{"formula": "the reaction O2* → 2 O* on Rh(111) precovered with 1.3 acac per nm²", "case": "1.57 nm² cell, acac: acetylacetonate", "xc": "harmonic transition-state theory on rev-vdW-DF2", "remark": "this method missed its lab check on clean surfaces' barriers; any barrier to entering the layer is left out", "log10 of the reaction probability per collision from the gas (300 °C, if the layer doesn't block it)": 0.0}
{"formula": "hydrogenated amorphous silicon carbonitride (SiCN:H) with 39% H (modelled as Si36N22C28H54)", "case": "reaction Si-H + NH3 → Si-NH2 + H2 of one molecule with one Si-H bond, at one 1.49 Å bond picked as typical, with the attacked Si bonded to 1 H and 3 C, and the leaving H to 1 Si", "xc": "r2SCAN+rVV10", "remark": "barely checked against measurements; the glass is a bond-switching model; probably about 0.2 eV too low, to judge by coupled cluster on molecules", "transition-state energy (relative to the free gas and the empty glass) [eV]": 1.66, "activation barrier (from the molecule's lowest state beside the bond) [eV]": 1.76}
{"formula": "the gas-phase dissociative ionization e⁻ + MoCl(NCMe) → MoCl + MeCN⁺ + 2 e⁻", "case": "NCMe: acetonitrile", "xc": "CCSD(T)//ωB97X-D3(BJ)", "remark": "not checked against measurements; a ground state's spin is unsure", "thermochemical threshold energy at 0 K [eV]": 13.56}
{"formula": "diamond cubic Si", "sg": "Fd-3m", "case": "substitutional Mn atom, charge +1, spin 1, about Td symmetry, nucleus: Mn with 4 Si at 2.48 to 2.49 Å, part of the defect and with the most spin", "xc": "HSE06 hybrid DFT", "remark": "not checked against measurements; may be spin-contaminated", "quadrupole coupling eQVzz/h of ⁵⁵Mn [MHz]": 0.00}
{"formula": "(2×1) phase of Cl-covered Ge(001)", "case": "reaction GeH4(g) + Cl* → H* + GeH3Cl(g) (exchange with a surface group; the two bonds swap partners) at a surface Sn atom next to Ge, periodic surface cell, 2.56 nm²", "xc": "HSE06-D3(BJ)//r2SCAN+rVV10", "remark": "not checked against measurements", "activation barrier (from the adsorbed state) [eV]": 1.31, "transition-state energy (relative to the separated reactants) [eV]": 1.08, "reverse barrier (from the adsorbed products) [eV]": 1.16, "overall barrier (largest rise from any state to a later one, desorption included) [eV]": 1.31}
{"formula": "amorphous In-Zn oxide (In:Zn = 2:1)", "case": "O atom (bonded to 3 In and 1 Zn at 2.01 to 2.23 Å), defect-free, quenched sample 1", "xc": "r2SCAN with semicore states", "remark": "such values missed their lab check; a learned potential made the glass", "quadrupole coupling C_Q of ¹⁷O [MHz]": -2.88}
{"formula": "non-crystalline In–Ga–Zn oxide with [In]:[Ga]:[Zn] = 4:2:3", "case": "32 In atoms, sample 1, generated by quenching, no defect introduced", "xc": "r2SCAN meta-GGA", "remark": "not checked against measurements; a learned potential made the glass", "standard deviation over atoms of the initial-state In 1s shift [eV]": 0.24, "lowest initial-state In 1s binding-energy shift (relative to their mean) [eV]": -0.78, "highest initial-state In 1s binding-energy shift (relative to their mean) [eV]": 0.36}
{"formula": "elementary step CHCCHCCCHCHO* + O* → CHCCHCCCHCO* + OH* on Ru(10-11)", "xc": "harmonic transition-state theory on rev-vdW-DF2", "remark": "this method missed its lab check on barriers; a lower path, on which other bonds change too, may exist; the barrier may be far too high, as the path may not begin at the reactant's lowest pose", "log10 of the forward rate constant in s⁻¹ (200 °C, per site at unit coverages)": -3.9, "log10 of the forward rate constant in s⁻¹ (300 °C, per site at unit coverages)": -1.0, "log10 of the forward rate constant in s⁻¹ (400 °C, per site at unit coverages)": 1.1, "log10 of the backward rate constant in s⁻¹ (300 °C, per site at unit coverages)": -1.4}
{"formula": "clean α-Al2O3(0001)", "case": "Cl atom (bonded to Si, and to Al of the surface) of intact adsorbed SiCl4, adsorbate coverage of 0.73 per nm²", "xc": "PBEsol ΔSCF on r2SCAN+rVV10 geometries", "remark": "its lab check passed, but had no case like this; at best metastable, as a reacted form is lower", "core-level Cl 2p3/2 binding energy (from the vacuum level of the adsorbate-free surface, calibrated to one measured line) [eV]": 206.68}
{"formula": "a-SiO2 slab with 4.1 surface OH per nm²", "case": "reaction SiMe3(NHSiMe3) → hmds* + H* (by N-H scission, opening one of the surface's Si-O bonds; SiMe3(NHSiMe3) = hexamethyldisilazane), simulation cell cross-section 1.45 nm²", "xc": "optB88-vdW//r2SCAN+rVV10", "remark": "r2SCAN+rVV10 missed its lab check on barriers; one patch of a glass that a learned potential made; the adsorbed and transition states count from slightly different forms of the surface; the slab has a lower form", "activation barrier (from the adsorbed state) [eV]": 1.21}
{"formula": "Si–N bond-breaking reaction of Si(NH2)2F-NHSiH3 (a cluster representing silicon nitride) with HF and HCl in water", "case": "explicit solvation by 3 extra waters, 1 molar etchant in preassociated form, associative channel", "xc": "PBE0-D3(BJ)/SMD//B3LYP-D4", "remark": "this method missed its lab check", "Gibbs energy of the third intermediate relative to the separated reactants (adduct, 25 °C) [kJ/mol]": -65.6, "Gibbs energy of the fourth transition state relative to the separated reactants (2 H transfers, 25 °C) [kJ/mol]": -57.1, "Gibbs energy of the fourth intermediate relative to the separated reactants (adduct, 25 °C) [kJ/mol]": -136.9, "Gibbs energy of the fifth transition state relative to the separated reactants (Si-N breaks, 25 °C) [kJ/mol]": -104.6, "Gibbs energy of the product complex relative to the separated reactants (25 °C) [kJ/mol]": -121.9}
{"formula": "β-Si3N4", "case": "Si–vacancy complex (Si_N–V_N), charge -3, spin 1/2, on the N site with 3 Si at a mean 1.74 Å and the N site with 3 Si at a mean 1.74 Å, about C1 symmetry, nucleus: Si with 4 N at 1.71 to 1.75 Å, 3.23 Å from the atom with the most spin", "xc": "DD-PBE0 on HSE06 geometries", "remark": "the isotropic part lacks core polarization", "isotropic ²⁹Si hyperfine coupling a [MHz]": -51.3, "axial ²⁹Si hyperfine coupling b (A∥ = a + 2b) [MHz]": -2.75}
{"formula": "amorphous In-Ga-Zn oxide (In:Ga:Zn = 2:2:1)", "case": "O atom (bonded to 2 In and 1 Ga at 1.89 to 2.31 Å), defect-free, quenched sample 1", "xc": "r2SCAN meta-GGA", "remark": "such values missed their lab check; a learned potential made the glass", "quadrupole coupling C_Q of ¹⁷O [MHz]": -3.68, "field-gradient asymmetry η": 0.79}
{"formula": "CH3N(C)CH2CNCH2* → CH3N(C)CH2CNCH* + H* on Co(0001)", "xc": "harmonic transition-state theory on r2SCAN+rVV10//rev-vdW-DF2", "remark": "the same calculation in rev-vdW-DF2 missed its lab check on barriers; its magnetic state may differ from rev-vdW-DF2's", "log10 of the forward rate constant in s⁻¹ (200 °C)": 9.2, "log10 of the forward rate constant in s⁻¹ (300 °C)": 9.9, "log10 of the forward rate constant in s⁻¹ (400 °C)": 10.4, "log10 of the backward rate constant in s⁻¹ (300 °C, per site at unit coverages)": 7.1}
{"formula": "gas-phase dissociation Fe(CO)3(NMe3)⁺ → Fe(CO)2(NMe3) + CO⁺", "xc": "ωB97M-V//ωB97X-D3(BJ)", "remark": "not checked against measurements; a ground state's spin is unsure; spin-contaminated", "dissociation energy at 0 K [eV]": 9.68}
{"formula": "stack of α-In2Se3 (fourfold side down), α-In2Se3 (fourfold side down) and α-In2Se3 (fourfold side up) (bottom to top) in AbBcA BaAcB AcBbA stacking", "case": "stacking sequence read from the bottom up, capital letters denote anions", "xc": "DFT-LDA", "remark": "not checked against measurements; rough, as the gap is nearly or fully closed; the LDA lacks long-range dispersion", "interlayer binding energy (per interface) [meV/Å²]": 11.94}
{"formula": "amorphous Si42C10O64 cell representing H-free SiOC with 9 at.% C", "case": "reaction Si-O + H2 → Si-H + H-O of one molecule with one Si-O bond, one bond selected for low E_TS, r = 1.67 Å, CN(attacked Si) = 4 O, CN(leaving O) = 2 Si, θ(Si–O–Si) = 158°", "xc": "r2SCAN+rVV10", "remark": "the glass is a bond-switching model", "zero-point correction to the energy of the molecule beside the bond before it reacts (relative to the free gas and the empty glass) [eV]": 0.03, "zero-point correction to the transition-state energy (relative to the free gas and the empty glass) [eV]": 0.12, "zero-point correction to the reaction energy (from the free gas and the empty glass) [eV]": 0.26}
{"formula": "free-standing (01-11) film of 6 cation layers cut from hexagonal (P-3m1) La2O3", "case": "indexed with a = 3.9 Å, b = 3.9 Å, c = 6.1 Å, slab cell relaxed in plane, per-area values normalized to the as-cut area, no adsorbates", "xc": "r2SCAN+rVV10", "remark": "not checked against measurements", "mean cation Bader charge in cation layer 1 (counted from the surface, mean of both faces) [e]": 2.07, "mean cation Bader charge in cation layer 2 (counted from the surface, mean of both faces) [e]": 2.08, "mean cation Bader charge in cation layer 3 (counted from the surface, mean of both faces) [e]": 2.07}
{"formula": "the reaction CCH2CH2CCCH2CHC* → CCH2CH2C* + CCH2CHC* on Ir(211) precovered with 3.7 O per nm²", "case": "1.09 nm² cell", "xc": "harmonic transition-state theory on optB88-vdW//rev-vdW-DF2", "remark": "the same calculation in rev-vdW-DF2 missed its lab check on clean surfaces' barriers", "log10 of the backward rate constant in s⁻¹ (300 °C, per site at unit coverages)": 1.3}
{"formula": "an isolated pair of neutral Zr and Xe atoms", "case": "lowest electronic state found, spin-unrestricted", "xc": "scalar-relativistic r2SCAN", "net number of unpaired spins (0.35 Å apart)": 2, "net number of unpaired spins (0.4 Å apart)": 2, "net number of unpaired spins (0.45 Å apart)": 2, "net number of unpaired spins (0.5 Å apart)": 6, "net number of unpaired spins (0.7 Å apart)": 0.00, "net number of unpaired spins (0.8 Å apart)": 0.00}
{"formula": "fluorinated monoclinic ZrO2(-111), with 18.0 F per nm²", "case": "reaction Zr* + F* + SiH4(g) → ZrH* + SiH3F(g) at a top Zr atom (originally bonded to already come out onto the surface, 6.4 Å from its site, and has 6 F), in a rebuilt form of the surface, 1.33 nm² cell", "xc": "rev-vdW-DF2//r2SCAN+rVV10", "remark": "not checked against measurements; includes a rearrangement of the surface; the surface has many rebuilt forms, and lower ones may exist; the surface is metastable, as it has a lower form", "reaction energy of the ligand's uptake [eV]": 1.20}
{"formula": "substrate-free Hf0.5Zr0.5O2 film 2 cation layers thick, cut parallel to the (010) plane of the monoclinic P21/c crystal", "case": "Hf and Zr ordered on alternating planes, unpassivated", "xc": "LDA on r2SCAN+rVV10 geometries", "remark": "not checked against measurements; it may have no barrier to the lower form; only metastable", "surface energy (mean of both faces) [J/m²]": 2.34, "energy relative to the bulk monoclinic (P21/c) phase [meV per cation]": 1936.9, "magnitude of the difference between its faces' vacuum levels [eV]": 0.27}
{"formula": "tBuCOOH adsorbed on diamond(100)-(2×1), with one H on each dimer atom", "case": "coverage 0.99 per nm², intact", "xc": "r2SCAN+rVV10", "shortest nonbonded distance from adsorbate H to surface H [Å]": 2.20}
{"formula": "zinc-blende AlP", "sg": "F-43m", "case": "substitutional W on the Al site", "xc": "DD-RSH-CAM", "remark": "spin-orbit coupling matters here, and is left out; less sure for a partly filled d or f shell; a charge may not be stable", "transition level above valence band (+2/+1) [eV]": 0.05, "transition level below conduction band (+2/+1) [eV]": 2.43, "transition level above valence band (0/-1) [eV]": 2.41, "transition level below conduction band (0/-1) [eV]": 0.08}